Calculations on a La2MoO5(201) slab in P4/m, #83 with r2SCAN+U yield a H adsorption energy at an anion site of -0.65 eV.
Calculations on a B27 titanium monosilicide(001) slab with GGA-PBEsol yield a WF of 4.0 eV.